| Crystal | Space group | System | Method | Result |
|---|---|---|---|---|
| NaSnSb | R3m, no. 160 | - | GGA-PBEsol | compression modulus 25 GPa |
| Pt2Se3Te | P3m1 | at 2 GPa | r2SCAN+D3(BJ) | lowest zone-center optical phonon frequency (negative if imaginary) 42.67 1/cm |